Simulation summary

formula & space group & system & functional & remark & result & experiment \\
\hline
Pt2CuAl & I4/mmm & (100) surface, 8.0 Å film & r2SCAN+SOC & - & E_vac − EF 4.96 eV & - \\
HfTe5 & Cmcm & Sn substituting for Hf, 1 in 6 & rev-vdW-DF2 & - & computed energy separation between the highest filled and lowest empty states 0.000 eV & - \\
Al5 As4 Ga1 P2 & #156 & neutral Ga_Al defect (site 4 of 5), 48-atom cell, from the pure elements & DFT (LDA) & doubtful: it includes the strain energy of another functional's geometry & formation enthalpy 0.43 eV & - \\
Pt3 Se10 Sn1 Zr1 & #156 & neutral Va_Se defect (site 5 of 10), 45-atom cell & HSE06+D3(BJ) & - & DOS near EF (about ±0.4 eV) 0.085 states/eV per atom & - \\
Ag2 Br1 Cl1 (010) & #42 & 11.8 Å film & DFT-HSE06 & - & ionization potential 7.01 eV & - \\
Ir1 Mg1 Sc2 (110) & #123 & 13.2 Å film & HSE03 & - & computed energy band gap 0.00 eV & - \\
Al1 Au2 Ca1 (100) & #62 & 7.5 Å film & DFT-HSE06 & - & DOS near EF (about ±0.2 eV) 0.410 states/eV per atom & - \\
Au1 Sb1 Sn1 Te3 (010) & #11 & 8.6 Å film & HISS & - & computed minimum direct band gap 1.185 eV & - \\
Al3In3Ga2P2As6 & Cm & - & DFT-r2SCAN & - & average volume per atom 24.2 A^3/atom & - \\
Mn1 P1 Rb1 & #129 & neutral H_i defect, 24-atom cell, from the pure elements & DFT (LDA) & doubtful: it includes the strain energy of another functional's geometry & formation enthalpy 0.13 eV & - \\
Au2 Cl1 F3 & #5 & - & optB88-vdW & - & DOS near EF (about ±0.4 eV) 0.427 states/eV per atom; alloy formation enthalpy from the Cmce parent compounds AuF2 and AuCl2 -3.487 meV/atom & - \\
As1 Br1 Cd1 Hg1 & #51 & - & DFT (LDA) & - & computed energy band gap 0.84 eV & - \\
As1 I1 Sr2 (11-20) & #166 & 9.1 Å film & PBEsol+D3 & - & ionization potential 3.18 eV & - \\
Co2 Ni1 Pt6 (010) & #69 & 11.2 Å film & r2SCAN+rVV10 & - & DOS near EF (about ±0.2 eV) 0.855 states/eV per atom; spin polarization around the Fermi energy -50.68 %; highest spin moment of any atom 2.256 μ_B & - \\
Bi2 Pb2 Po2 S3 & #164 & P_Po defect, 1 in 8 & DFT-HSE06 & - & computed largest Eg near the Fermi energy 0.572 eV; computed energy separation between the highest filled and lowest empty states 0.000 eV & - \\
Nb4 Sn2 V1 (0001) & #166 & 13.1 Å film & DFT (LDA) & - & E_vac − EF 3.83 eV & - \\
Mo5 Nb1 W6 & #71 & - & DFT-PBEsol & - & DOS near EF (about ±0.4 eV) 0.497 states/eV per atom; Hill shear modulus 138.7 GPa; Hill Young's modulus EH 359.6 GPa; Hill-averaged Poisson ratio 0.296; vL (polycrystal) 5.686 km s⁻¹; S-wave velocity of the polycrystalline material 3.061 km s⁻¹ & - \\
langasite-type Ba3Ga3Si2TaO14 & - & Zn_Ga defect, 1 in 6 & DFT-r2SCAN & - & total spin magnetic moment of the cell 1 μ_B; highest spin moment of any atom 0.284 μ_B & - \\
S & #15 & - & HSE06+D3(BJ) & - & computed energy band gap 2.23 eV & S (Fddd): band gap = 2.6 eV (300 K) \\
Ba2 Bi1 Ca2 S1 Sb1 & #107 & - & DFT-PBEsol & - & ΔEf -1.38 eV per atom & - \\
Ag1 Au5 Zn4 (110) & #123 & 8.6 Å film & DFT-HSE06 & - & E_vac − EF 4.66 eV & - \\
B4 Nb1 V3 & #8 & - & r2SCAN-L & doubtful: it includes the strain energy of another functional's geometry & alloy formation enthalpy from the Cmcm parent compounds NbB and VB 50.24 meV/atom & - \\
Hg2 S1 Se1 (110) & #122 & 6.4 Å film & DFT-HSE06 & - & computed minimum direct band gap 1.532 eV & - \\
Fr2N2Br & C2/m & (010) surface, 5.0 Å film & DFT-r2SCAN & - & specific surface energy 0.18 J/m^2 & - \\
Hf1 Si1 Ta1 & #129 & - & DFT (LDA) & - & DOS near EF (about ±0.2 eV) 0.411 states/eV per atom & - \\
Ca2PN3 & Cmce & (001) surface, 16.8 Å film & TM & doubtful: it includes the strain energy of another functional's geometry & specific surface energy 1.35 J/m^2 & - \\
Am1 P1 (110) & #225 & 10.0 Å film & DFT-HSE06 & doubtful: it includes the strain energy of another functional's geometry & specific surface energy 0.76 J/m^2 & - \\
Ag2 Li2 P2 Sr1 (10-11) & #166 & 7.4 Å film & DFT-r2SCAN & - & ionization potential 3.42 eV & - \\
As2 Si1 Sr1 & - & thin film exposing the (110) face, about 10 Å thick (on the ordered crystal's own axes), with Sb for the outermost As & HLE16 & - & CBM depth below vacuum 4.09 eV & - \\
Ca2LaN2 & R-3m & - & MS-PBEl & - & DOS near EF (about ±0.4 eV) 0.176 states/eV per atom & - \\
Au1 S2 Se1 Th1 Tl1 & #63 & - & DFT-r2SCAN & - & strong-absorption onset (α = 10 μm⁻¹) 2.466 eV; reflectivity at 589 nm 30.61 %; index of refraction at 589 nm 3.476; 589 nm extinction coefficient 0.040; index of refraction at 193 nm 1.781; 193 nm extinction coefficient 1.630 & - \\
Ag2 Al1 As1 S4 & #1 & Sn_As defect, 1 in 4 & DFT-PBEsol & - & lattice constant a 5.152 angstrom; lattice constant b 5.926 angstrom; unit-cell edge length c 6.507 angstrom; mean distance between the dopant and its 4 nearest neighbours 2.574 angstrom; relative change in mean atomic volume 2.084 % & - \\